Calculations on a surface Cu atom (bonded to 7 Cu, and to O of the adsorbate; 0.1 Å above the adsorbate-free surface's top heavy atom; one of 2 alike) beside the adsorbed product of the step H2O → OH* + H* (H2O dissociates at a bond to H) on bare Cu(110) (coverage 0.93 per nm²) with PBEsol ΔSCF on r²SCAN+rVV10 geometries (remark: the product may have lower forms) yield a core-level Cu 2p3/2 binding energy (from the Fermi level, calibrated to one measured line) of 932.20 eV and a core-level Cu 2p3/2 binding-energy shift (relative to the substrate's own line) of -0.61 eV.